Simulation summary

Ti2Pd3Au2 (space group C2/m) by DFT (r2SCAN) => imaginary part of the interband dielectric function at 3 eV 24, imaginary part of the interband dielectric function at 5 eV 6.8
MgAg4Ga3 (space group C2/m) by DFT (r2SCAN) => imaginary part of the interband dielectric function at 0.5 eV 105, imaginary part of the interband dielectric function at 0.75 eV 55, imaginary part of the interband dielectric function at 1 eV 37, imaginary part of the interband dielectric function at 1.25 eV 31, imaginary part of the interband dielectric function at 1.5 eV 17, imaginary part of the interband dielectric function at 2 eV 12
Ba2Sc2Si2O (space group I4/mmm) by r2SCAN+rVV10 => imaginary part of the interband dielectric function at 0.5 eV 19, imaginary part of the interband dielectric function at 0.75 eV 19, imaginary part of the interband dielectric function at 1 eV 14, imaginary part of the interband dielectric function at 1.25 eV 12, imaginary part of the interband dielectric function at 1.5 eV 15, imaginary part of the interband dielectric function at 2 eV 9.6
IrPd3Al4 (space group R3) by DFT (r2SCAN) => imaginary part of the interband dielectric function at 3 eV 12, imaginary part of the interband dielectric function at 5 eV 7.6
Ag3Bi3AlS8 (space group R-3m) by DFT (r2SCAN) => imaginary part of the interband dielectric function at 0.5 eV 9.4, imaginary part of the interband dielectric function at 0.75 eV 7.1, imaginary part of the interband dielectric function at 1 eV 3.1, imaginary part of the interband dielectric function at 1.25 eV 1.9, imaginary part of the interband dielectric function at 1.5 eV 0.77, imaginary part of the interband dielectric function at 2 eV 5.0
ordered Sr0.5Ca0.5Pd5 (space group Pmmm) by DFT (r2SCAN) => imaginary part of the interband dielectric function at 3 eV 9.4, imaginary part of the interband dielectric function at 5 eV 4.5
Pt7ZnGe2 (space group I4/mmm) by DFT (r2SCAN) => imaginary part of the interband dielectric function at 3 eV 12, imaginary part of the interband dielectric function at 5 eV 6.4
Au2NbAl (space group P4/mmm) by DFT (r2SCAN) => imaginary part of the interband dielectric function at 0.5 eV 43, imaginary part of the interband dielectric function at 0.75 eV 34, imaginary part of the interband dielectric function at 1 eV 17, imaginary part of the interband dielectric function at 1.25 eV 12, imaginary part of the interband dielectric function at 1.5 eV 13, imaginary part of the interband dielectric function at 2 eV 17
La2MgRh3Sb4 (space group P-4m2) by DFT (r2SCAN) => imaginary part of the interband dielectric function at 3 eV 11, imaginary part of the interband dielectric function at 5 eV 7.9
Hf2CuC (space group Cmcm) by DFT (r2SCAN) => imaginary part of the interband dielectric function at 3 eV 13, imaginary part of the interband dielectric function at 5 eV 8.6
Ca2LaCu9 (space group R-3m) by DFT (r2SCAN) => imaginary part of the interband dielectric function at 3 eV 7.9, imaginary part of the interband dielectric function at 5 eV 5.6
SrNi6Zn6 (space group Immm) by DFT (r2SCAN) => imaginary part of the interband dielectric function at 3 eV 13, imaginary part of the interband dielectric function at 5 eV 4.8
Y3Ni2Ir7 (space group R-3m) by DFT (r2SCAN) => imaginary part of the interband dielectric function at 3 eV 18, imaginary part of the interband dielectric function at 5 eV 6.1
Ba2Sr2Pt (space group P4/mmm) by DFT (r2SCAN) => imaginary part of the interband dielectric function at 0.5 eV 27, imaginary part of the interband dielectric function at 0.75 eV 30, imaginary part of the interband dielectric function at 1 eV 23, imaginary part of the interband dielectric function at 1.25 eV 20, imaginary part of the interband dielectric function at 1.5 eV 16, imaginary part of the interband dielectric function at 2 eV 6.9
LaIr4Ge2 (space group P42/mnm) by DFT (r2SCAN) => imaginary part of the interband dielectric function at 3 eV 18, imaginary part of the interband dielectric function at 5 eV 9.3
CaMg2Rh (space group Pnma) by DFT (r2SCAN) => imaginary part of the interband dielectric function at 0.5 eV 70, imaginary part of the interband dielectric function at 0.75 eV 52, imaginary part of the interband dielectric function at 1 eV 34, imaginary part of the interband dielectric function at 1.25 eV 22, imaginary part of the interband dielectric function at 1.5 eV 16, imaginary part of the interband dielectric function at 2 eV 13